crystal & space group & case & method & length of the most stretched Ir–N bond at 10% tensile strain [Å] & length of the most stretched Ir–N bond at 12.5% tensile strain [Å] & length of the most stretched Ir–N bond at 15% tensile strain [Å] & length of the most stretched Ir–N bond at 17.5% tensile strain [Å] & length of the most stretched Ir–N bond at 20% tensile strain [Å] & length of the most stretched Ir–N bond at 22.5% tensile strain [Å] \\
\hline
TiN & Fm-3m & ordered alloy with Ir on 1 of 8 Ti sites, neutral Ti7IrN8 cell of symmetry Fm-3m, in tension along [100], other stresses relaxed & r²SCAN & 2.659 & 2.733 & 2.805 & 2.873 & 2.939 & 3.003 \\